Computed values

ScAlN2 (space group R-3m) (-0.8% biaxial strain in the (0001) plane) was studied in PBEsol on HSE06 bands + SOC, where its one-third of the trace of the electron mobility tensor at room temperature equals 527.0 cm2/V·s, its average in-plane electron mobility at room temperature (strain plane) equals 510.4 cm2/V·s, its 300 K electron mobility, perpendicular to the plane of strain equals 560.4 cm2/V·s, its hole mobility at room temperature averaged over x, y and z equals 325.4 cm2/V·s, its in-plane averaged hole mobility μh (strained plane, T = 300 K) equals 174.8 cm2/V·s and its mobility of holes along the normal to the strained plane at room temperature equals 626.6 cm2/V·s.

In the lab, ZnO (adamantine, P63mc) at ambient pressure shows an electron mobility of 200 cm²/(V s) (300 K, Hall mobility). In the lab, ZnO (hexagonal, P63mc) shows an electron mobility of 96 cm²/(V s) (single crystal, 6.6e+17 carriers per cm³, along c, Hall mobility, hydrothermal, n-type). In the lab, ZnO (wurtzite, P63mc) at ambient pressure shows an electron mobility of 150 cm²/(V s) (single crystal, in the basal plane, 300 K, Hall mobility). Within PBEsol on HSE06 bands + SOC, wurtzite zinc oxide (under 8 GPa) is found to have a one-third of the trace of the electron mobility tensor at room temperature of 256.5 cm2/V·s, a 300 K electron mobility parallel to the basal plane of 279.8 cm2/V·s and an electron mobility μe in the c direction at room temperature of 210.0 cm2/V·s.

AlB3N4 (space group P-43m) was studied in PBEsol on HSE06 bands + SOC, where its one-third of the trace of the electron mobility tensor at room temperature equals 744.8 cm2/V·s and its hole mobility at room temperature averaged over x, y and z equals 143.5 cm2/V·s.

Measurements on unstrained ZnS (cubic, F-43m) find an electron mobility of 165 cm²/(V s) (300 K) and a hole mobility of 0.001 m²/(V s) (298 K). zinc-blende ZnS (under uniaxial strain of -1% in the [110] direction) was studied in PBEsol on HSE06 bands + SOC, where its one-third of the trace of the electron mobility tensor at room temperature equals 465.3 cm2/V·s, its μe along the stress axis at room temperature equals 454.7 cm2/V·s, its mean electron mobility transverse to the applied stress at room temperature equals 470.6 cm2/V·s, its hole mobility at room temperature averaged over x, y and z equals 61.01 cm2/V·s, its hole mobility parallel to the applied stress at room temperature equals 103.9 cm2/V·s and its average μh normal to the stress axis at room temperature equals 39.55 cm2/V·s.

Experimentally, AgInO2 (delafossite, R-3m) has an electron mobility of 1.4 cm²/(V s) (film, 3.3e+20 carriers per cm³, 298 K, Hall mobility, n-type, Sn doped). Within PBEsol on HSE06 bands + SOC, delafossite silver indium oxide (ε_biax = +0.5% in the (0001) plane) is found to have a one-third of the trace of the electron mobility tensor at room temperature of 330.5 cm2/V·s, an average in-plane electron mobility at room temperature (strain plane) of 297.2 cm2/V·s, a 300 K electron mobility, perpendicular to the plane of strain of 397.2 cm2/V·s, a hole mobility at room temperature averaged over x, y and z of 15.16 cm2/V·s, an in-plane averaged hole mobility μh (strained plane, T = 300 K) of 16.63 cm2/V·s and a mobility of holes along the normal to the strained plane at room temperature of 12.21 cm2/V·s.

cubic boron arsenide (under 12 GPa) was studied in PBEsol on HSE06 bands + SOC, where its one-third of the trace of the electron mobility tensor at room temperature equals 1464 cm2/V·s and its hole mobility at room temperature averaged over x, y and z equals 2058 cm2/V·s.

Measurements on BeTe (F-43m) find a hole mobility of 20 cm²/(V s) (zincblende, 298 K). Within PBEsol on HSE06 bands + SOC, B3 beryllium telluride is found to have a one-third of the trace of the electron mobility tensor at room temperature of 458.2 cm2/V·s, an average in-plane electron mobility at room temperature (strain plane) of 458.2 cm2/V·s, a 300 K electron mobility, perpendicular to the plane of strain of 458.2 cm2/V·s, a hole mobility at room temperature averaged over x, y and z of 620.8 cm2/V·s, an in-plane averaged hole mobility μh (strained plane, T = 300 K) of 620.8 cm2/V·s and a mobility of holes along the normal to the strained plane at room temperature of 620.8 cm2/V·s.

Within PBEsol on HSE06 bands + SOC, B1 calcium sulfide (ε_biax = +0.8% in the (001) plane) is found to have a one-third of the trace of the electron mobility tensor at room temperature of 75.90 cm2/V·s, an average in-plane electron mobility at room temperature (strain plane) of 77.38 cm2/V·s and a 300 K electron mobility, perpendicular to the plane of strain of 72.95 cm2/V·s.

When unstrained GaN (P63mc) is measured, the electron mobility is 900 cm²/(V s) (bulk). When unstrained GaN (wurtzite, P63mc) is measured, the hole mobility is 30 cm²/(V s) (300 K). wurtzite gallium nitride (ε_biax = -1.5% in the (0001) plane) was studied in PBEsol on HSE06 bands + SOC, where its one-third of the trace of the electron mobility tensor at room temperature equals 1568 cm2/V·s, its average in-plane electron mobility at room temperature (strain plane) equals 1572 cm2/V·s, its 300 K electron mobility, perpendicular to the plane of strain equals 1562 cm2/V·s, its hole mobility at room temperature averaged over x, y and z equals 72.31 cm2/V·s, its in-plane averaged hole mobility μh (strained plane, T = 300 K) equals 84.21 cm2/V·s and its mobility of holes along the normal to the strained plane at room temperature equals 48.51 cm2/V·s.

Within PBEsol on HSE06 bands + SOC, InBPSb (space group R3m, rhombohedral) is found to have a one-third of the trace of the electron mobility tensor at room temperature of 284.0 cm2/V·s, a 300 K electron mobility parallel to the basal plane of 261.6 cm2/V·s, an electron mobility μe in the c direction at room temperature of 328.7 cm2/V·s, an average in-plane electron mobility at room temperature (strain plane) of 261.6 cm2/V·s, a 300 K electron mobility, perpendicular to the plane of strain of 328.7 cm2/V·s and a hole mobility at room temperature averaged over x, y and z of 901.6 cm2/V·s.

calcium nitride hydride (space group R-3m, rhombohedral) was studied in PBEsol on HSE06 bands + SOC, where its one-third of the trace of the electron mobility tensor at room temperature equals 89.64 cm2/V·s, its 300 K electron mobility parallel to the basal plane equals 91.69 cm2/V·s and its electron mobility μe in the c direction at room temperature equals 85.56 cm2/V·s.

Experimentally, unstrained SnS2 (P-3m1) has an electron mobility of 50 cm²/(V s) (single crystal). 2H-SnS2 (space group P-3m1) (-0.8% biaxial strain in the (0001) plane) was studied in PBEsol on HSE06 bands + SOC, where its one-third of the trace of the electron mobility tensor at room temperature equals 73.01 cm2/V·s, its average in-plane electron mobility at room temperature (strain plane) equals 79.22 cm2/V·s, its 300 K electron mobility, perpendicular to the plane of strain equals 60.60 cm2/V·s, its hole mobility at room temperature averaged over x, y and z equals 12.43 cm2/V·s, its in-plane averaged hole mobility μh (strained plane, T = 300 K) equals 6.349 cm2/V·s and its mobility of holes along the normal to the strained plane at room temperature equals 24.59 cm2/V·s.